{"formula": "(-111)-oriented monoclinic HfO2 after surface hydroxylation (2.3 × 10¹⁴ terminal and 2.3 × 10¹⁴ bridging OH groups/cm²)", "case": "Cl atom (in Cl3Ge; bonded to Ge, and to Hf of the surface; one of 2 alike) of reacted GeCl4 (split into Cl3Ge (on Hf and O) and Cl (on Hf)), coverage 0.76 per nm²", "xc": "PBEsol ΔSCF on r²SCAN+rVV10 geometries", "remark": "not checked against measurements; other products may be lower", "core-level Cl 2p3/2 binding-energy shift (relative to Cl bonded to Ge in gaseous GeCl4) [eV]": -2.73}